Q: What does r2SCAN meta-GGA give for cesium bisulfide in P2<sub>1</sub>/m (remark: without LO-TO splitting)?
A: The highest Γ-point phonon frequency is 2662 cm-1.

Q: What does DFT (PBEsol) give for CsClF<sub>6</sub> in R-3m (ε_[11-20] = +2%, uniaxial) (remark: without LO-TO splitting)?
A: The highest Γ-point phonon frequency is 603 cm-1.

Task: estimate the PET-OMat-S (machine-learned potential) result for VRuAgAu in Pmmm (remark: without LO-TO splitting).
Answer: highest Γ-point phonon frequency 215 cm-1

Task: estimate the DFT (PBEsol) result for Pt<sub>3</sub>Au<sub>6</sub>ZnHg<sub>2</sub> in Cmm2 (remark: without LO-TO splitting).
Answer: highest Γ-point phonon frequency 162 cm-1